Calculations on Ba2CdSnH8 in P4mm with PET-OMat-S (machine-learned potential) (remark: doubtful: it includes the strain energy of another functional's geometry) yield a formation enthalpy of -0.12 eV per atom.

Calculations on copper(I) gallium oxide in P4/mmm with DFT (PBE) yield a formation enthalpy of -0.79 eV per atom.